[HISS] diamond cubic Si in Fd-3m, interstitial Rh, net spin 2 μB at charge +1 and 1 μB at charge 0 (remark: such values missed their lab check): emission width at 0 K (electron capture at charge +1) = 0.03 eV, emission width at 0 K (hole capture at charge 0) = 0.10 eV
[HSE06] monoclinic hafnium dioxide, lithium interstitial defect, spin-polarized, total moment 0 μB at charge state +1 and 1 μB at charge state 0 (remark: one charge is never the lowest (negative U); the host also self-traps holes; such values missed their lab check): emission width at 0 K (hole capture at charge 0) = 0.53 eV
[HSE06] β-silicon nitride, osmium dopant on a silicon site, spin-polarized, total moment 2 μB at charge state +2 and 1 μB at charge state +1 (remark: the spin is unsure; such values missed their lab check): emission width at 0 K (electron capture at charge +2) = 0.52 eV
[r2SCAN] α-quartz silicon dioxide in P3_221, gold interstitial defect, μ_tot(q = 0) = 1 μB, μ_tot(q = -1) = 0 μB, q = 0 in a metastable atomic configuration (remark: one charge is never the lowest (negative U); such values missed their lab check): emission width at 0 K (electron capture at charge 0) = 0.57 eV, emission width at 0 K (hole capture at charge -1) = 0.53 eV